ordered InSe0.75S0.25 (No. 160), neutral In on the Se site (InSe) (site 1 of 3), 32-atom host supercell | HSE06+D3(BJ) | theoretical maximum bandgap in the neighbourhood of the Fermi energy: 0.507 eV | theoretical HOMO-LUMO energy gap ΔEHL: 0.000 eV
Ga5InP4As2 (No. 21), Se at the As position (SeAs), site fraction 1/4 | vdW-DF-cx | theoretical maximum bandgap in the neighbourhood of the Fermi energy: 0.806 eV | theoretical HOMO-LUMO energy gap ΔEHL: 0.000 eV